At the HSE06 on r2SCAN geometries level, an O atom (bonded to 1 In, 1 Ga and 2 Zn at 1.84 to 2.21 Å) in low-density non-crystalline InGaZnO4 (mass density 4.75 g/cm³) (melt-quench model no. 7, without defects) (remark: such values missed their lab check; a learned potential made the glass) shows a NQCC C_Q for ¹⁷O of -3.24 MHz.